DFT results

Crystal; Space group; System; Functional; Remark; Result
bare TiN(100) surface; -; ordered monolayer of the phosphonic acid C6H2F5O3P (R-PO(OH)2 → RPO3H* + ½ H2, R = pentafluorophenyl), 3.2 molecules per square nanometre, with 2 in the computational cell; optB88-vdW on rev-vdW-DF2 geometries; "not checked against measurements; noisy by about 0.05 eV"; work function Φ of the uncoated substrate 3.19 eV
TS2 of acidic (H3O⁺) aqueous hydrolysis of the Si–N bond, Si(OH)3–NHSiH3 Si3N4 model cluster; -; "6 further explicit waters, etchant at 1 mol/L, associative path; at this point: Si-N breaks and H transfer"; ωB97M-V/SMD//B3LYP-D4; -; "Wiberg bond index (WBI) for the Si-N bond to the departing group 0.18; charge of the central Si in Knizia's intrinsic atomic orbital scheme 1.90 e; partial charge on the leaving nitrogen from intrinsic atomic orbital analysis -0.98 e"
reaction Si3H8* → SiH3SiH2* + SiH3* on Ru/Si-terminated CsCl-type RuSi(110) precovered with 2.1 tmm per nm²; -; 0.97 nm² cell, tmm: trimethylenemethane; harmonic transition-state theory on RPBE//rev-vdW-DF2; "an adsorbate has partly split; it may split as it lands; the barrier may be far too high, as the path may not begin at the reactant's lowest pose; the layer rearranges into a higher form than its reference, and a lower one may exist"; "log10 of the rate constant of the forward reaction in s⁻¹ at 200 °C -2.8; log10 of the rate constant of the forward reaction in s⁻¹ at 300 °C 0.1; log10 of the rate constant of the forward reaction in s⁻¹ at 400 °C 2.3"
H-covered 4H-SiC(000-1); -; reaction Cl(g) + H* → HCl(g) (abstraction by a radical) at a surface C atom, 0.98 nm² cell; rev-vdW-DF2//r²SCAN+rVV10; "r2SCAN+rVV10 missed its lab check on barriers; a state is metallic, and so sensitive to the k-mesh; no saddle was found; the surface has already gained unpaired spins"; ΔE‡ relative to the adsorbed reactants 1.08 eV
amorphous phase of InGaZnO4; -; reaction In-O + NH3 → In-NH2 + H-O of one molecule with one In-O bond, lowest located in a site search for this bond type; r²SCAN+rVV10; "barely checked against measurements; a learned potential made the glass; probably about 0.2 eV too low, to judge by coupled cluster on molecules; the search is unsure in glasses with a metal"; reaction barrier measured from the free molecule and the empty glass 0.68 eV
gaseous Pt(OH)(hfac); -; name: (hexafluoroacetylacetonato)(hydroxo)platinum; ωB97X-D3(BJ); -; "shortest Pt–O bond length (central atom to ligand) 1.903 Å; longest center-to-ligand Pt–O distance 2.030 Å; min ∠O-Pt-O 91 deg; maximum O-Pt-O angle 165 deg"
outward diffusion of N at the Ni/Si-terminated NiSi(010) surface; -; axes b < a < c, 1.7 N atoms/nm², from its most stable site 2.15 to 4.3 Å deep to that up to 2.15 Å deep; r²SCAN+rVV10 on rescaled rev-vdW-DF2 geometries; "not checked against measurements; run without spin, though it may be magnetic; the saddle leads to a state with a displaced host atom; not the effective barrier, as the route passes a lower minimum that would trap the atom"; saddle-point energy relative to the initial site, ZPE not included 0.53 eV
bare Co(0001); -; Cl atom (bonded to 3 Co of the surface) of the adsorbed product of the step TaCl5 → TaCl4* + Cl*, coverage 1.19 per nm²; r²SCAN on r²SCAN+rVV10 geometries; the product may have lower forms; "ground-state Bader charge of Cl -0.54 e; Cl Bader charge (core-hole state, incl. hole charge) -0.04 e; adsorbate Bader electron gain in the core-hole state (overstates charge transfer) 0.60"
reaction AlI* → Al* + I* on Al/Cu-terminated η2-CuAl(001) (axes b < c < a); -; -; harmonic transition-state theory on RPBE//rev-vdW-DF2; -; "log10 of the rate constant of the forward reaction in s⁻¹ at 200 °C 10.4; log10 of the rate constant of the forward reaction in s⁻¹ at 300 °C 10.7; log10 of the rate constant of the forward reaction in s⁻¹ at 400 °C 11.0; lg(k_rev/s⁻¹) at 300 °C, site-normalised, unit coverages 9.6; log10 of the reactive sticking probability at 300 °C 0.0"
reconstructed clean β-Ga2O3(010); -; recoil ejection of Ga from the surface, 15.52 eV recoil of an Ga lying 0.29 Å below the topmost atom (4 Ga-O bonds to the surface) at 25° to the outward normal, random open azimuth, 1.37 nm² supercell, 0 K, one trajectory; r²SCAN molecular dynamics; -; "ΔE_pot at 82.35 fs 9.53 eV; ΔE_pot at 99.75 fs 9.98 eV; ΔE_pot at 118.31 fs 10.42 eV; ΔE_pot at 137.75 fs 10.46 eV"
interstitial O near the a-Al2O3/a-InGa3Zn2O8 interface; -; 2.2 Å into the amorphous InGa3Zn2O8 layer from interface #1, charge-+2 geometry bonded to 1 Al + 1 In + 1 Zn, charge--2 geometry bonded to 2 Al + 1 Ga + 1 Zn; HISS; "one site in one model; a metastable level in HSE06; the defect moves or rebonds away from this site; not converged with the cell's size; its depth differs with its charge; the same calculation in HSE06 missed its lab check"; -1/-2 trap level above the valence band edge of amorphous InGa3Zn2O8 1.64 eV
the aqueous conversion of [WO2(C2H3O2)(OH)(H2O)2] (distorted octahedral, singlet, ligand bound by 1 carboxyl O) to [WO2(C2H3O2)(OH)(H2O)] (octahedral, singlet, ligand bound by 2 carboxyl O); -; "balanced by liquid water; ligand, in any protonation state: acetate"; PBE0-D3(BJ)/SMD//B3LYP-D4 with no outer waters; not checked against measurements; standard Gibbs free energy change at 25 °C -2.3 kJ mol⁻¹
aqueous conversion of [Co(C2H8N2)(OH)(H2O)3]²⁺ (octahedral, singlet, ligand bound by 2 amine N) to [Co(C2H8N2)(OH)(H2O)3]²⁺ (octahedral, quintet, ligand bound by 2 amine N); -; ligand, in any protonation state: ethylenediamine; PBE0-D3(BJ)/SMD//B3LYP-D4 with no outer waters; not checked against measurements; standard Gibbs free energy change at 25 °C 24.1 kJ mol⁻¹
BCl3 adsorbate on a fluorinated wz-ZnO(0001) slab with 5.6 bridging F per nm²; -; not dissociated, surface concentration 0.92E14 cm-2; r²SCAN+rVV10; "the slab has an unscreened polarization field; a bond of the surface opens"; "Q_Bader(adsorbate), net 0.17 e; VL shift upon adsorption 0.38 eV"
H abstraction from H2O* to give OH* and H* on Ru(10-15) bearing 1.8 PhEt per nm²; -; 1.69 nm² cell, PhEt: ethylbenzene; RPBE//rev-vdW-DF2; not checked against measurements; reaction energy with each species adsorbed separately -0.70 eV
O vacancy near the SiO2/Si0.75Ge0.25(001) interface, with Si0.75Ge0.25 strained to Si; -; a-SiO2 side, 0.4 Å from interface 1, site with 2 Si nearest neighbors; HSE06 hybrid DFT; one site in one model; "net spin polarization N↑ − N↓ in charge state 0 0.00 Bohr magnetons; R_min(Si-Si) across the vacancy (charge 0) 4.02 Å"
interstitial H near the a-ZrO2/a-Al2O3 interface; -; on the a-ZrO2 side, 1.9 Å from interface 2, bonds: 1 O at charge +1, 2 Zr at charge -1; TASK; "one site in one model; shallow levels aren't counted"; "stable defect charge at EF − EV = 0, with EV that of a-ZrO2 1 e; charge state of lowest formation energy at the conduction band minimum of amorphous ZrO2 -1 e"
interstitial H in amorphous Ga-Zn oxide (Ga:Zn = 1:5); -; mean over samples; HSE06 (relaxed in HSE06) + transition-state theory with r²SCAN prefactors; "a learned potential made the glass; the activation energy is too high, to judge by measurements"; log10 defect diffusivity (cm²/s), 100 °C, EF at conduction band minimum, trapping at q = -1 -18.4
anatase TiO2 with 1 In for Ti and 1 interstitial Li in 16 formula units; -; lowest arrangement found, stress-free, space group Pmm2, the ideal anatase cell's axes a ≤ b, single domain at 0 K and fixed strain; DFT-LDA; "the same calculation in r2SCAN+rVV10 missed its lab check; functionals disagree over twofold along one direction; functionals give different space groups; the cell is polar, so this may be a frozen ferroelectric's response"; "orientationally averaged static dielectric constant 123; static relative permittivity along the a axis 246; b-axis static k value 96.7; static relative permittivity along the c axis 25.6"
S added to a regular Si-Si bond near the interface of SiO2 on Si-strained Si0.5Ge0.5(001); -; distance from interface 1 into the Si0.5Ge0.5: 1.6 Å; HSE06 hybrid DFT; "one site in one model; not checked against measurements"; "energy released on binding a free S atom, with the defect in charge state 0 both before and after 3.54 eV; S binding energy Eb (free-atom reference, EF at the Si0.5Ge0.5 VBM, positive = bound) 3.54 eV; E_bind(S) (isolated-atom reference, exothermic positive, EF at midgap of Si0.5Ge0.5) 3.54 eV; energy released on binding a free S atom with the Fermi level at the bottom of the Si0.5Ge0.5 conduction band 3.54 eV"
M-phase (P21/c) Hf0.5Zr0.5O2 (111) film with 6 layers of metal ions and vacuum on both sides; -; Hf/Zr alternate-plane ordering, clean, 2 La-for-Hf substitution and 1 V_O per 49 Å² surface unit cell, dopants in the surface cation plane; r²SCAN on r²SCAN+rVV10 geometries; not checked against measurements; "E_sol (from h-La2O3, releasing m-HfO2) -0.787 eV per La; change in vacuum-level offset upon doping (face nearer the dopants minus far face) -0.59 eV"
R3m-structured InGaZnO4 with 4.9×10²⁰ W atoms per cubic centimeter in place of 4% of its Zn atoms; -; separate Ga and Zn layers, neutral dopants (periodic supercell), pristine r2SCAN lattice, site symmetry 3m, spin-orbit coupling excluded; r2SCAN meta-GGA; "not checked against measurements; one dopant per cell can't show mixed charge states"; free-electron-to-donor ratio n/ND 2
SnS-type monolayer Pb2SSe with Pb and S in the upper half and Pb and Se in the lower half; -; polar input structure, geometry optimized; r²SCAN+rVV10; not checked against measurements; effective charge per metal atom averaged over the polar displacement 4.4 e
In-Zn-O in the amorphous phase (In:Zn at. ratio 1:2); -; In atom (bonded to 5 O at 2.09 to 2.22 Å) (the lower in coupling of 2 such), defect-free quenched configuration #7; HSE06 on r²SCAN geometries; "such values missed their lab check, which had only other elements; a learned potential made the glass"; ¹¹⁵In quadrupolar coupling constant C_Q 170 MHz
Ca- and Nb-codoped o-ZrO2 (Pca2₁), Ca at 3.12% and Nb at 6.25% of the cation sublattice; -; zero stress, single Zr29Nb2CaO64 SQS cell, homogeneous polarization switching with polar and spacer layers interchanged; r²SCAN+rVV10; "not checked against measurements; the band's highest image may be no saddle; another path to the same state is lower"; activation barrier for ferroelectric switching 100.9 meV per formula unit
surface reaction Hf(CH3O)(CH3)_ads → Hf(CH3O)_ads + CH3_ads at the Hf/N-terminated (100) surface of HfN; -; -; harmonic transition-state theory on rev-vdW-DF2; this method missed its lab check on barriers; "log10 of the rate constant of the forward reaction in s⁻¹ at 200 °C -2.9; log10 of the rate constant of the forward reaction in s⁻¹ at 300 °C -0.1; log10 of the rate constant of the forward reaction in s⁻¹ at 400 °C 1.8; lg(k_rev/s⁻¹) at 300 °C, site-normalised, unit coverages 8.1"
Ga-doped monoclinic Hf0.5Zr0.5O2 (P21/c) with Ga on 12.5% of cation sites and charge-compensating vacancies on 3.12% of O sites; -; 0% biaxial strain relative to the polar phase's (001) plane, lowest-energy orientation for this phase, one Hf14Zr14Ga4O62 SQS cell; r²SCAN+rVV10; not checked against measurements; energy relative to the polar orthorhombic Pca2_1 film -26.1 meV per formula unit
HfZrO4; Pc, monoclinic; silicon-oxygen pair (Si_Hf–O_i), polar orthorhombic phase, Hf and Zr in alternate (001) planes, charge -1, spin 1/2, about C1 symmetry, nucleus: O with 1 Si at 1.75 Å, 1 O at 1.98 Å and 2 Zr at 2.14 to 2.29 Å, part of the defect and with the most spin; r²SCAN on HSE06 geometries; "this charge is never the stable one; in a test radical the isotropic part was over 25% off the all-electron value"; "isotropic part of the ¹⁷O hyperfine tensor -93.7 MHz; ¹⁷O anisotropic hfi parameter (A∥ − a)/2 -79.4 MHz"
amorphous Si2N2O surface with 1.7 NH2/nm², 3.4 OH/nm² and 3.4 NH/nm²; -; "etch step (*NH)(*O)SiF2 + HF(g) + NH3(g) → (*NH)SiF3 + *OH + NH3(g) (HF breaking the Si-O back bond, with NH3 as the proton's relay; once the site has reacted with 1 HF), Si centre, initial d(Si–F) = 1.58, 1.60 Å, d(Si–O) = 1.62 Å, d(Si–N) = 1.68 Å, breaking the bond initially 1.62 Å long, 1.18 nm² cell"; rev-vdW-DF2//r²SCAN+rVV10; "not checked against measurements; one patch of a glass that a learned potential made; one site of one small amorphous model; the surface is metastable, as it has a lower form"; E(separated products) − E(separated reactants) at the best site found -0.73 eV
the aqueous oxidation of the Si-B bond of Si(OH)3-BH3⁻ (a cluster model of boron-doped silicon) by HO2⁻; -; 3 further explicit waters, etchant at 1 mol/L, one-step oxidation; ωB97M-V/SMD//B3LYP-D4; "this method missed its lab check; continuum solvation is poor at so high a charge"; "ΔEel(separated reactants → reactant complex) -48.5 kJ mol⁻¹; electronic energy of the transition state relative to the separated reactants (Si-O forms, B-O forms, Si-B breaks, O-O breaks and H transfer) 27.6 kJ/mol; electronic energy of the post-reaction complex with respect to the separated reactants -551.0 kJ mol⁻¹"
near-interfacial Si-site C in the SiO2/4H-SiC(11-20) system; -; 0.9 Å into 4H-SiC from interface 1, site bonded to 3 C + 1 O; HSE06 hybrid DFT; one site in one model; "net spin polarization N↑ − N↓ in charge state -1 1 Bohr magnetons; C–C bond length, the shortest bond of the C atom, in charge state -1 1.541 Å; IAO charge of the C atom, charge state -1 0.00 e; Hirshfeld spin moment of the C atom carrying the most spin, charge state -1 0.47 Bohr magnetons"
layer of atomic H on the Si/Ti-terminated C54-TiSi2(131) surface; -; axes a < b < c, 9.5 H atoms/nm²; rev-vdW-DF2; this method missed its lab check on pure metals; average H binding energy per atom relative to gas-phase ½ H2, negative when exothermic -0.21 eV